DFT results

| Compound | Space group | Functional | Absorption cross section per unit volume of a small sphere in water from 400 to 700 nm [μm²/μm³] | Absorption cross section per unit volume of a small sphere in water from 700 to 1350 nm [μm²/μm³] |
|---|---|---|---|---|
| La2Ir4GaP3 | P-4m2 | r²SCAN | 13 | 6.3 |
| TbNiIn2 | Cmcm | r²SCAN | 15 | 5.3 |
| LaV2Ir2 | I4/mmm | r²SCAN | 13 | 4.9 |
| SrPtSn | Pnma | r²SCAN | 22 | 7.3 |
| Ca3Cu6Ga2 | Im-3m | r²SCAN | 26 | 6.1 |
| Ca2Cu4ZnGe3 | P-4m2 | r²SCAN | 28 | 5.3 |
| PdSn4P2 | P2/m | r2SCAN+rVV10 | 12 | 5.7 |
| AgSbTe | C2/m | r2SCAN+rVV10 | 12 | 4.1 |
| VMo2 | Cmcm | r²SCAN | 9.8 | 3.7 |
| Zr2CuAu | P4mm | r²SCAN | 11 | 4.7 |
| YAgZn | C2/m | r²SCAN | 29 | 4.8 |
| Ca3Sc2ZrAs6 | C2/m | r²SCAN | 20 | 9.2 |